Computed values

1. NiPdTa2Si4 (Pm): DFT (r2SCAN) formation energy -0.31 eV/atom
2. ZnBaGe2O6 (R-3): DFT-PBEsol formation energy -1.97 eV/atom
3. Cu6Al (C2/m): DFT (r2SCAN) (remark: doubtful: it includes the strain energy of another functional's geometry) formation energy -0.08 eV/atom
4. HgFeLa2O6 (R3), R3 ordered phase, 43% dissimilar pairs: SOGGA11 (remark: doubtful: it includes the strain energy of another functional's geometry) formation energy -1.67 eV/atom
5. VTiGe2Si2 (F222): DFT (r2SCAN) formation energy -0.33 eV/atom
6. InRbS2 (R-3m): hybrid DFT (HSE06) (remark: doubtful: it includes the strain energy of another functional's geometry) formation energy -0.96 eV/atom
7. BaCaTi2O6 (Cm): DFT-PBEsol (remark: doubtful: it relaxed to a cell whose proportions differ from the given one's by over 8%) formation energy -3.18 eV/atom
8. NaKSe (P4/nmm): WC (remark: doubtful: it includes the strain energy of another functional's geometry) formation energy -1.21 eV/atom